Calculated properties

Task: estimate the HSE06 result for Ti2SiO6 (space group C222).
Answer: enthalpy of formation -3.06 eV/atom

Q: What does r²SCAN+U give for RbFeF3 (space group C2/c)?
A: The enthalpy of formation is -2.69 eV/atom.

Q: What does r²SCAN+U give for Mg2Cr(PO4)2 (space group P-1)?
A: The enthalpy of formation is -2.73 eV/atom.

Task: estimate the PBE result for Ti3W5Cu6 (space group P4mm).
Answer: enthalpy of formation -0.07 eV/atom

Q: What does r²SCAN+rVV10 give for Sr3Fe2O5Br2 (space group I4/mmm)?
A: The enthalpy of formation is -2.47 eV/atom.

Q: What does PBE give for FeCo2 (space group Pnma)?
A: The enthalpy of formation is 0.01 eV/atom.

Q: What does r²SCAN+rVV10 give for Y2SeCl2 (space group R-3m)?
A: The enthalpy of formation is -2.24 eV/atom.

Q: What does r2SCAN give for TaSiSb (space group P4/nmm)?
A: The enthalpy of formation is -0.32 eV/atom.

As measured, Ho2O3 (body-centred cubic, Ia-3) has a formation enthalpy of -449.5 kcal/mol (298.15 K).
Task: estimate the r2SCAN result for Ho2O3 (holmium oxide) (space group R-3c).
Answer: enthalpy of formation -3.88 eV/atom

Task: estimate the r²SCAN+U result for KLi2MnF6 (space group P-1).
Answer: enthalpy of formation -2.98 eV/atom

Task: estimate the r2SCAN result for Sc7Cl12 (space group R3).
Answer: enthalpy of formation -2.10 eV/atom

Task: estimate the r²SCAN+rVV10 result for chalcopyrite AuInS2.
Answer: enthalpy of formation -0.36 eV/atom

Task: estimate the PBE result for Rb2CoCrO4 (space group I-4).
Answer: enthalpy of formation -1.54 eV/atom

Q: What does PBE give for Ac2Pt2Pb (space group P4/mbm)?
A: The enthalpy of formation is -0.98 eV/atom.

Q: What does r2SCAN give for CrFeP2 (space group P21/m) (nonmagnetic calculation)?
A: The enthalpy of formation is -0.36 eV/atom.

Task: estimate the r2SCAN result for KAuS2 (space group Pmmm) (nonmagnetic calculation).
Answer: enthalpy of formation -0.67 eV/atom

Task: estimate the r²SCAN+rVV10 result for HoSiS3 (space group R-3).
Answer: enthalpy of formation -1.49 eV/atom

Task: estimate the r²SCAN+rVV10 result for TaTl3Po4 (space group I-43m).
Answer: enthalpy of formation -0.15 eV/atom

Q: What does r2SCAN give for LiAgAl2S4 (space group Pc)?
A: The enthalpy of formation is -1.20 eV/atom.

Task: estimate the r²SCAN+U result for CsCoO2 (space group C2/c).
Answer: enthalpy of formation -1.41 eV/atom

In the lab, HgO (Pnma) shows a formation enthalpy of -21.62 kcal/mol (yellow form).
Q: What does r²SCAN+rVV10 give for HgO (mercuric oxide) (space group P63/mmc)?
A: The enthalpy of formation is -0.23 eV/atom.

Experimentally, SnS (Pnma) has a formation enthalpy of -100 kJ/mol, or -0.5182 eV/atom (298 K).
Task: estimate the r²SCAN+rVV10 result for SnS (tin monosulfide) (space group Ama2).
Answer: enthalpy of formation -0.50 eV/atom

Task: estimate the PBE result for CsHgPO4 (space group I-4).
Answer: enthalpy of formation -1.66 eV/atom

Q: What does r2SCAN give for Cr2AlB2 (space group Cmmm)?
A: The enthalpy of formation is -0.39 eV/atom.

Experimentally, PbO2 (P42/mnm) has a formation enthalpy of -66.3 kcal/mol (298 K).
Task: estimate the r2SCAN result for PbO2 (space group Fm-3m).
Answer: enthalpy of formation -0.84 eV/atom

Task: estimate the r²SCAN+U result for MnPd3O4 (space group Pm-3n).
Answer: enthalpy of formation -0.94 eV/atom

Task: estimate the r2SCAN result for KMo4S8 (space group P-6m2).
Answer: enthalpy of formation -1.01 eV/atom

Task: estimate the r²SCAN+U result for BaSr3Mn4O12 (space group P-6m2).
Answer: enthalpy of formation -2.53 eV/atom

Task: estimate the r2SCAN result for WRe2Ni2Os (space group P21/m).
Answer: enthalpy of formation -0.03 eV/atom

Q: What does r2SCAN give for WOsIr (space group Pnma)?
A: The enthalpy of formation is -0.18 eV/atom.

Q: What does r2SCAN give for Tl2PdF4 (space group P4/mmm)?
A: The enthalpy of formation is -1.72 eV/atom.

Task: estimate the PBE result for Gd2OS2 (space group P21/c).
Answer: enthalpy of formation -2.61 eV/atom